When one impact of a neutral 50 eV Ar atom on reconstructed bare β-Si$_{3}$N$_{4}$(0001) (perpendicular impact, aimed 0.67 Å laterally from a N atom lying 0.5 Å beneath the top and 1.64 Å from a Si atom 0.9 Å beneath the top, 0 K slab) is calculated with r2SCAN molecular dynamics (remark: not checked against measurements; one trajectory, not a mean), the N$_{broken}$, slab bonds still broken between remaining atoms after relaxing is 5 and the number of new bonds in the slab between the atoms that remain, after relaxing is 4.